{"compound": "CoGe2Mo", "space_group": "P2_1, monoclinic", "system": "-1% [010] uniaxial strain", "method": "DFT (PBEsol)", "a-axis length [Å]": 4.827, "b lattice parameter [Å]": 4.665, "unit-cell parameter c [Å]": 4.863, "ρ_calc [g/cm^3]": 9.101, "avg. NN distance rNN [Å]": 2.403, "smallest first-neighbour distance of cobalt [Å]": 2.348}
{"compound": "N11Sn6Y3", "space_group": "P4bm, tetragonal", "method": "DFT (PBE)", "atomic volume [Å3/atom]": 17.8}
{"compound": "CCo3Fe3Ga2", "space_group": "P4mm, tetragonal", "system": "(001) biaxial strain, ε = -1%", "method": "DFT (PBE)", "a-axis length [Å]": 3.734, "unit-cell parameter c [Å]": 7.244, "ρ_calc [g/cm^3]": 8.153, "avg. NN distance rNN [Å]": 2.184, "smallest first-neighbour distance of cobalt [Å]": 1.867, "maximum first-shell Co–neighbour separation r_max [Å]": 1.886}
{"compound": "Co3In2", "space_group": "P-3m1, trigonal", "method": "vdW-DF-cx", "remark": "not the ground state", "total magnetic moment per atom [μB per atom]": 0.69}